Simulation summary

* molybdenum ruthenium telluride (Mo$_2$RuTe$_4$) (space group P$\bar{1}$), (100)-oriented surface, t$_{film}$ = 13.8 Å: SCAN+rVV10 theoretical direct gap E$_g$,dir 0.290 eV
* Pb$_2$HgO$_2$Cl$_2$ (space group C2/m), 2D slab, 2 monolayers: DFT-HSE06 theoretical direct gap E$_g$,dir 3.531 eV
* potassium vanadium bromide (K$_2$VBr$_6$) (space group Fm$\bar{3}$m): r²SCAN+SOC net spin moment 0.11 μB per atom
* LaScB$_2$O$_6$ (space group R$\bar{3}$), strontium atom occupying a lanthanum lattice site (Sr$_{La}$), 1 out of 4: DFT-PBEsol (remark: doubtful: the moment doesn't fit the electron count, so bands are partly filled on this k-mesh) net spin magnetisation per cell 0.797 μ_B, maximum spin magnetic moment on a single atom 0.043 μ_B